* beta-Si3N4 in P63/m, No. 176, substitutional Hf impurity at the Si site, μ_tot(q = -1) = 1 μB, μ_tot(q = -2) = 0 μB: DD-r2SCAN configuration-coordinate difference ΔQ between the q = -1 and q = -2 equilibrium geometries 2.19 amu^½ Å, maximum displacement of any atom between the q = -1 and q = -2 geometries 0.22 angstrom
* low quartz (SiO2), complex of a substitutional S impurity at the O site and an O-site vacancy, net magnetization 1 μB (q = -1), 0 μB (q = -2), metastable geometry for q = -1: HSE06 (remark: the same atoms are lower as another defect; it has rearranged away from the named sites) configuration-coordinate difference ΔQ between the q = -1 and q = -2 equilibrium geometries 9.93 amu^½ Å, maximum displacement of any atom between the q = -1 and q = -2 geometries 0.93 angstrom
* 4H-SiC, substitutional Re impurity at the Si site, Si(h) site, total magnetization 1 μ_B (q = 0) and 0 μ_B (q = -1): HISS configuration-coordinate difference ΔQ between the q = 0 and q = -1 equilibrium geometries 0.79 amu^½ Å, maximum displacement of any atom between the q = 0 and q = -1 geometries 0.07 angstrom
* wurtzite ZnO in P63mc, vacancy of Zn, net spin 2 μB at charge 0 and 1 μB at charge -1: DD-r2SCAN configuration-coordinate difference ΔQ between the q = 0 and q = -1 equilibrium geometries 2.64 amu^½ Å, maximum displacement of any atom between the q = 0 and q = -1 geometries 0.17 angstrom
* InGaZnO4 in P2/m, vanadium (V, which isn't a vacancy) on Ga's site, with its cations ordered, net spin 1 μB at charge +1 and 2 μB at charge 0: HSE06 configuration-coordinate difference ΔQ between the q = +1 and q = 0 equilibrium geometries 3.06 amu^½ Å, maximum displacement of any atom between the q = +1 and q = 0 geometries 0.30 angstrom
* HfO2 in Pca21, No. 29, O-site vacancy, O site with 4 Hf ligands, mean bond length 2.18 Å, net spin moment 1 μB when the charge is +1 and 0 μB when it is 0, metastable geometry at charge +1: r2SCAN configuration-coordinate difference ΔQ between the q = +1 and q = 0 equilibrium geometries 3.14 amu^½ Å, maximum displacement of any atom between the q = +1 and q = 0 geometries 0.11 angstrom
* HfZrO4 in Pc, vacancy of Zr, net spin 0 μB at charge -2 and 1 μB at charge -3, in a metastable form at charge -2: HSE06 (remark: one charge is never the lowest (negative U)) configuration-coordinate difference ΔQ between the q = -2 and q = -3 equilibrium geometries 5.00 amu^½ Å, maximum displacement of any atom between the q = -2 and q = -3 geometries 0.52 angstrom
* sapphire (Al2O3), substitutional Os impurity at the Al site, μ_tot(q = -2) = 1 μB, μ_tot(q = -3) = 0 μB: HISS (remark: one charge is never the lowest (negative U)) configuration-coordinate difference ΔQ between the q = -2 and q = -3 equilibrium geometries 7.03 amu^½ Å, maximum displacement of any atom between the q = -2 and q = -3 geometries 0.79 angstrom
* zincblende SiGe in F-43m, No. 216, substitutional Mn impurity at the Si site, alloy with ordered site occupancy, spin-only moment 2 μ_B at charge state +1, 3 μ_B at charge state 0: r2SCAN (remark: may be a broken-symmetry spin state; one charge would lose its carrier to a band) configuration-coordinate difference ΔQ between the q = +1 and q = 0 equilibrium geometries 0.55 amu^½ Å, maximum displacement of any atom between the q = +1 and q = 0 geometries 0.02 angstrom
* GaN, substitutional Au impurity at the Ga site, μ_tot(q = -1) = 1 μB, μ_tot(q = -2) = 0 μB: DD-r2SCAN configuration-coordinate difference ΔQ between the q = -1 and q = -2 equilibrium geometries 2.92 amu^½ Å, maximum displacement of any atom between the q = -1 and q = -2 geometries 0.18 angstrom
* Ge, Bi-vacancy complex, μ_tot(q = -1) = 2 μB, μ_tot(q = -2) = 1 μB: HISS (remark: the spin is unsure) configuration-coordinate difference ΔQ between the q = -1 and q = -2 equilibrium geometries 2.40 amu^½ Å, maximum displacement of any atom between the q = -1 and q = -2 geometries 0.12 angstrom
* near-interface O vacancy in SiO2/4H-SiC(11-20), at a depth of 2.0 Å in amorphous SiO2 from interface 1, 2-fold coordinated by Si: HSE06 (remark: one site in one model; this method missed its lab check; includes rebonding) configuration-coordinate difference ΔQ between the +2 and 0 charge states 13.3 amu^½ Å
* monoclinic ZrO2 in P21/c, Cr on Zr's site, net spin 1 μB at charge +1 and 2 μB at charge 0: DD-r2SCAN configuration-coordinate difference ΔQ between the q = +1 and q = 0 equilibrium geometries 2.77 amu^½ Å, maximum displacement of any atom between the q = +1 and q = 0 geometries 0.24 angstrom
* Si, complex of a substitutional Au dopant and a substitutional Sb dopant, μ_tot(q = +1) = 1 μB, μ_tot(q = 0) = 2 μB: r2SCAN (remark: the spin is unsure) configuration-coordinate difference ΔQ between the q = +1 and q = 0 equilibrium geometries 1.58 amu^½ Å, maximum displacement of any atom between the q = +1 and q = 0 geometries 0.09 angstrom